With LAK on r2SCAN geometries, we obtain for Zr:MgZnO₂ (Pmc2₁) at [Zr] = 6.6×10²⁰ cm⁻³, i.e. 3.12% of the Mg sites (ordered alloy, periodic array of neutral dopants, at the undoped r2SCAN lattice, no spin-orbit coupling) (remark: not checked against measurements) a centroid of the lowest Zr d-derived conduction-band level above the VBM of 4.74 eV, an E_min(Zr d, CB) − E_VBM of 4.67 eV, a top of the lowest zirconium d level in the conduction band relative to the valence band maximum of 4.82 eV, an electron filling of the lowest Zr d-derived level in the conduction band of 0.0 % and a PDOS weight on Zr of the lowest Zr-d conduction-band level of 65 %.